DFT results

Within DD-r2SCAN, a nitrogen-on-aluminum antisite defect (N(Al)) in wurtzite aluminum nitride (No. 186) (overall spin moment 2 μB when the defect charge is -2, 1 μB when it is -3, metastable arrangement when it is -3) is found to have a (3-/2-) triple acceptor level above the valence band of 4.67 eV and a (3-/2-) triple acceptor level below the conduction band of 1.98 eV.
Substitutional carbon on the oxygen site (C(O)) in alpha-quartz silica (No. 154) (charge-state-specific ground-state geometry) was studied in DD-r2SCAN (remark: not checked against measurements), where its (-/0) acceptor level above the valence band equals 7.03 eV, its ∂(ε(0/-1) − E_VBM)/∂P equals -10 meV/GPa and its shift per unit pressure of the (0/-1) trap depth measured from the conduction band edge, E_C − E_T equals 139 meV/GPa.
Within DD-RSH-CAM, the carbon interstitial (C(i)) in monoclinic hafnium oxide (remark: a lower state may be missing; this method missed its lab check) is found to have a (2+/4+) transition level above the valence band of 2.95 eV and a (2+/4+) transition level below the conduction band of 3.83 eV.
Within DD-r2SCAN, Al on Si's site next to interstitial Ni in diamond cubic Si (Fd-3m) (in its lowest form at each charge) is found to have a (-/0) acceptor level above the valence band of 0.62 eV, a ∂(ε(0/-1) − E_VBM)/∂P of -12 meV/GPa and a shift per unit pressure of the (0/-1) trap depth measured from the conduction band edge, E_C − E_T of -5 meV/GPa.
Within DD-r2SCAN, W on Sn's site in rutile SnO2 (P42/mnm) (net spin 0 μB at charge +2 and 1 μB at charge +1) is found to have a (+/2+) double donor level above the valence band of 2.45 eV and a (+/2+) double donor level below the conduction band of 1.54 eV.
Interstitial F in β-MoSi2 (P6222) was studied in DD-RSH-CAM (remark: an unsure finite-size correction; a lower state may be missing; a charge may not be stable; this method missed its lab check), where its (-/+) transition level above the valence band equals 0.05 eV and its (-/+) transition level below the conduction band equals 0.31 eV.
The lithium interstitial (Li(i)) in 2H-tungsten diselenide was studied in HSE06 + a hydrogenic model with r2SCAN's band mass (remark: a lower state may be missing; this method missed its lab check), where its (0/+) donor level above the valence band equals 1.46 eV and its (0/+) donor level below the conduction band equals 0.06 eV.
Substitutional yttrium on the boron site (Y(B)) in c-boron nitride was studied in DD-RSH-CAM (remark: not converged with the cell's size), where its (0/+) donor level above the valence band equals 0.72 eV and its (0/+) donor level below the conduction band equals 5.82 eV.
Se on N's site in beta-Si3N4 (P63/m) (on the N site with 3 Si neighbours at a mean 1.73 Å, net spin 0 μB at charge +1 and 1 μB at charge 0, in a metastable form at charge +1) was studied in DD-r2SCAN (remark: one charge is never the lowest (negative U)), where its (0/+) donor level above the valence band equals 4.47 eV and its (0/+) donor level below the conduction band equals 2.48 eV.
Within HSE, the iron interstitial (Fe(i)) in zinc blende Si0.5Ge0.5 (No. 216) (chemically ordered alloy, total spin moment of 3 μ_B in the +1 charge state and 2 μ_B in the 0 charge state) is found to have a (0/+) donor level above the valence band of 0.72 eV and a (0/+) donor level below the conduction band of 0.38 eV.
The arsenic interstitial (As(i)) in ordered PbZr0.5Ti0.5O3 (No. 160) was studied in r2SCAN with HSE06 band edges (remark: a lower state may be missing; a charge may not be stable; the host's gap is unsure), where its (2+/3+) triple donor level above the valence band equals 2.33 eV, its (2+/3+) triple donor level below the conduction band equals 1.54 eV, its (+/2+) double donor level above the valence band equals 2.49 eV and its (+/2+) double donor level below the conduction band equals 1.39 eV.
Within HSE, boron at a substitutional site next to magnesium at a substitutional site (B(C)–Mg(C)) in cubic diamond (carbon) (charge-state-specific ground-state geometry) is found to have a (-/0) acceptor level above the valence band of 2.13 eV, a ∂(ε(0/-1) − E_VBM)/∂P of 3 meV/GPa and a shift per unit pressure of the (0/-1) trap depth measured from the conduction band edge, E_C − E_T of 3 meV/GPa.
Within HSE, substitutional silicon on the sulfur site (Si(S)) in greenockite (cadmium sulfide) is found to have a (2+/4+) transition level above the valence band of 0.72 eV, a (2+/4+) transition level below the conduction band of 1.51 eV, a (0/2+) transition level above the valence band of 1.20 eV, a (0/2+) transition level below the conduction band of 1.02 eV, a (-/0) acceptor level above the valence band of 1.58 eV and a (-/0) acceptor level below the conduction band of 0.64 eV.
Within HSE, the gold interstitial (Au(i)) in cubic yttrium oxide (remark: a lower state may be missing; spin-orbit coupling matters here, and is left out; the carriers may be the host's own; less sure for a partly filled d or f shell; a charge may not be stable; the host's gap may be too narrow; this method missed its lab check) is found to have a (3+/4+) transition level above the valence band of 0.09 eV and a (3+/4+) transition level below the conduction band of 5.56 eV.
Within r²SCAN, an extra Sn atom in hydrogenated amorphous silicon nitride (SiN:H) with 20% H (mean over cells' lowest sites) (remark: not checked against measurements; the glass is a bond-switching model; the guest binds to a flaw of the glass in some cells) is found to have a (0/2+) transition level above the valence band of 1.48 eV.
The manganese interstitial (Mn(i)) in rock salt magnesium oxide was studied in HSE (remark: a lower state may be missing; the guest may have taken a host atom's site; less sure for a partly filled d or f shell; the host's gap may be too narrow; this method missed its lab check), where its (3+/4+) transition level above the valence band equals 0.31 eV and its (3+/4+) transition level below the conduction band equals 6.23 eV.